First-principles data

Formula	Space group	System	Theory	Remark	Result
YSc₂N₃ (yttrium scandium nitride)	Immm, #71	-	r2SCAN meta-GGA	-	hole mass (harmonic mean over directions) 0.367 m_e; shear modulus (Hill average) 146.7 GPa; Young's modulus (Hill average) 351.5 GPa
Sc₂InGaO₆ (scandium indium gallium oxide)	R3, #146	-	TPSS	-	hole mass (harmonic mean over directions) 1.466 m_e; energy of mixing from ScInO3 and ScGaO3 in the R32 structure -2.835 meV/atom
BiSbSeTe2	Cm	-	DFT (PBE)	-	hole mass (harmonic mean over directions) 0.304 m_e
Sb₃Al₃P₂As₄	Cm, #8	-	DFT (PBEsol)	doubtful: the gap is so narrow that the bands may be inverted	hole mass (harmonic mean over directions) 0.176 m_e
GaAlPSb	P2221	-	optB86b-vdW	-	hole mass (harmonic mean over directions) 0.158 m_e
GeC₂Si₃N₈	Pm, #6	-	r2SCAN meta-GGA	-	hole mass (harmonic mean over directions) 1.038 m_e
In3GaScAlN6	Cm	-	DFT (PBEsol)	-	hole mass (harmonic mean over directions) 0.397 m_e; energy of mixing from In3GaAl2N6 and In3GaSc2N6 in the Cm structure -0.259 meV/atom
Al₄NAs₃	I-42m, #121	-	DFT (PBE)	doubtful	hole mass (harmonic mean over directions) 0.582 m_e
Y2Al3In3N8	Cmm2	-	DFT-LDA	-	hole mass (harmonic mean over directions) 1.464 m_e
cadmium chloride (CdCl₂)	R-3m, #166	-	DFT-LDA	doubtful	hole mass (harmonic mean over directions) 1.224 m_e
Ca₈Bi₃SbO₂	Amm2, #38	-	rSCAN	-	hole mass (harmonic mean over directions) 0.232 m_e
Mg₃CdZn₂S₆ (magnesium cadmium zinc sulfide)	C2, #5	-	DFT (PBEsol)	-	hole mass (harmonic mean over directions) 0.582 m_e; shear modulus (Hill average) 21.76 GPa; Young's modulus (Hill average) 58.72 GPa; highest zone-centre vibration of the computed cell 381.2 cm⁻¹; energy of mixing from Cd2ZnS3 and Mg2ZnS3 in the I-4m2 structure -0.651 meV/atom; Poisson's ratio (Hill average) 0.349
ZrSnSe₄ (zirconium tin selenide)	I-4, #82	-	DFT (PBEsol)	doubtful	hole mass (harmonic mean over directions) 0.641 m_e
SnSi₂N₄	Pm, #6	-	r2SCAN meta-GGA	doubtful	hole mass (harmonic mean over directions) 4.709 m_e
Sn₃GeO₄	I4mm, #107	2D form, 2 layers	rev-vdW-DF2	doubtful	hole mass (harmonic mean over directions) 2.091 m_e
Sb₄SSe₃Te₂	Cm, #8	2D form, 1 layer	DFT-LDA	-	hole mass (harmonic mean over directions) 0.526 m_e